Computed values

(010)-oriented monoclinic Al2 Ca3 Ga4 surface [No. 12], 6.6-Å-thick slab
functional: r2SCAN meta-GGA
electron work function: 3.68 eV

BaIr2In5 [Immm], (010) surface, 11.8 Å film
functional: DFT-LDA
electron work function: 3.71 eV